DFT results

According to r2SCAN on HSE06 geometries, the vacancy–carbon complex (V_{Al}–C_{Al}) in alpha-aluminum oxide (charge +3, spin 5/2, about C1 symmetry, nucleus: O with 3 Al at 1.89 to 2.00 Å, with the most spin, mean of 3 alike) has an e²qQ/h for ¹⁷O of -10.6 MHz and a N↑ − N↓ in the atom's Voronoi cell of 0.719 electrons.
According to r2SCAN on HSE06 geometries, the vacancy–magnesium complex (V_{O}–Mg_{Hf}) in m-hafnia (charge -1, spin 1/2, on the O site with 3 Hf at a mean 2.08 Å, about C1 symmetry, nucleus: O with 2 Hf at 1.98 to 2.07 Å and 1 Mg at 2.03 Å, 3.94 Å from the atom with the most spin) has an e²qQ/h for ¹⁷O of 0.68 MHz and a N↑ − N↓ in the atom's Voronoi cell of 0.020 electrons.
According to r2SCAN on HSE06 geometries, the hydrogen–carbon complex (H_{i}–C_{O}) in α-quartz silica (charge 0, spin 1/2, about C1 symmetry, nucleus: O with 2 Si at 1.61 to 1.62 Å, 2.8 Å from the atom with the most spin) has an e²qQ/h for ¹⁷O of -4.81 MHz and a N↑ − N↓ in the atom's Voronoi cell of 0.018 electrons.